First-principles data

A sheet of LiAuI4 (P21/c) (2 layers) was studied in PBE+D3(BJ), where its energy of cleavage equals 0.31 J/m2.
Within optB88-vdW, a 2D slab of Bi2SeTe2 (R3m, no. 160) (1 monolayer) is found to have an energy of cleavage of 0.39 J/m2.
Within optB88-vdW, a 2D slab of TiSnS2Se2 (Pm, no. 6) (2-layer-thick film) (remark: doubtful: it includes the strain energy of another functional's geometry) is found to have an energy of cleavage of 0.31 J/m2.
Within PBE+D3(BJ), a sheet of 1T-TiSe2 (P-3m1) (4 layers) is found to have an energy of cleavage of 0.61 J/m2.